Calculated properties

[r²SCAN+rVV10] Fd-3m NdMg2(100) on P42/mnm FeGa3(001): shortest distance across = 2.66 Å, interface dipole = -1.11 eV
[r²SCAN+rVV10 with HSE06 band edges] Mo(110) on ZnGa2O4(001) (spinel structure): electron barrier = 0.57 eV
[r²SCAN+rVV10] interface between Al(111) and IrO2(110) (rutile structure): spacing = 0.87 Å
[r2SCAN] Ta5Sb4–Si(111) interface: interface energy = 0.86 J/m²
[r²SCAN+rVV10] ML WSe2/HfN(100) interface: unrelaxed work of separation = 1.125 J/m², spacing = 2.953 Å, work function of the contact = 2.284 eV, change of vacuum level on adding the sheet = 1.761 eV
[r²SCAN+rVV10] YSe(100)/Ni2Si(100): work of separation = 2.35 J/m², shortest distance across = 2.29 Å, contact potential = -1.74 eV
[HSE06+SOC] InAs–CdSe1−xTex (x = 0.0625) heterointerface (substrate: InAs(110)): hole barrier from the first layer into the second = 0.683 eV, calculated first layer's gap = 0.300 eV, calculated second layer's gap = 1.299 eV
[r²SCAN with HSE06 band edges] HfGe2–AlGaAs2(110) interface (remark: this method failed a lab check: a barrier's change between two contacts on one III–V crystal; this method failed a lab check: a barrier's change between two nitrides or other such compounds on Si or Ge): electron barrier = 0.86 eV, hole barrier = 0.88 eV